DFT results

## amorphous SiO2 with 4.1 OH per nm², reaction O-H* + Si(nPr)(OMe)3 → O-Si(nPr)(OMe)2* + MeOH (first ligand exchange), 1.45 nm² cell
transition-state theory on r2SCAN+rVV10 results
remark: this method missed its lab check on barriers; one patch of a glass that a learned potential made
lg(k/s⁻¹), adsorbed state → TS, at 100 °C: -5.9
lg(k/s⁻¹), adsorbed state → TS, at 200 °C: -2.0
lg(k/s⁻¹), adsorbed state → TS, at 300 °C: 0.5
lg(k/s⁻¹), adsorbed state → TS, at 400 °C: 2.3

## Si(111) surface with each topmost Si atom bonded to one H atom, etch step (*Si)SiH2F + HF(g) + H2O(g) → *SiH + H2O(g) + SiH2F2(g) (HF breaking the last Si-Si back bond, with H2O as the proton's relay), 1.15 nm² cell
transition-state theory on HSE06-D3(BJ)//r2SCAN+rVV10 results
remark: r2SCAN+rVV10 missed its lab check on barriers
log₁₀[k(25 °C)/s⁻¹] for reaction from the adsorbed complex: -7.9
log₁₀[k(250 °C)/s⁻¹] for reaction from the adsorbed complex: -0.4
log₁₀[k(600 °C)/s⁻¹] for reaction from the adsorbed complex: 3.5